Computed values

According to DFT (r2SCAN), Cs₂ZnH₄ in Pnma has a field gradient Vzz (Zn) of 0.64 ×10²¹ V/m², a field gradient's asymmetry (Zn) of 0.55, a quadrupole coupling size (Zn) of 1.88 MHz and a highest NQR line (Zn) of 0.535 MHz.